Calculated properties

Compound & Case & Functional & Result \\
\hline
the transition state of the gas-phase addition Mo((CH3)3CN)2Cl2 + NH3 → Mo((CH3)3CNH)((CH3)3CN)(NH2)Cl2 & singlet path & ωB97X-D3(BJ) & distance between the H and N atoms of the bond being broken 1.46 Å; MBO of the breaking H–N bond 0.34; interatomic distance R(Mo-N) of the incipient bond 2.21 Å; Mayer bond order of the forming Mo-N bond 0.65; interatomic distance R(H-N) of the incipient bond 1.20 Å; Mayer bond order of the forming H-N bond 0.51 \\
transition state of the gas-phase protolysis Cu(iPr-amd) + HN(CH3)2 → Cu(N(CH3)2) + HiPr-amd & singlet path; HiPr-amd: N,N'-diisopropylacetamidine, iPr-amd: N,N'-diisopropylacetamidinate & ωB97X-D3(BJ) & interatomic distance R(H-N) of the incipient bond 1.26 Å; Mayer bond order of the forming H-N bond 0.51 \\
gas-phase protolysis Ni(acac)2 + HN(CH3)2 → Ni(N(CH3)2)(acac) + Hacac & Hacac: acetylacetone (enol), acac: acetylacetonate & ωB97X-D3(BJ) & d(H–N) of the reacting bond in the second reactant 1.01 Å; Mayer bond index for the H-N bond that reacts in the second reactant 0.98 \\
the transition state of the gas-phase protolysis SiH3N(CH3)2 + CH3SH → SiH3SCH3 + HN(CH3)2 & singlet path & ωB97X-D3(BJ) & interatomic distance R(H-N) of the incipient bond 1.18 Å; Mayer bond order of the forming H-N bond 0.54 \\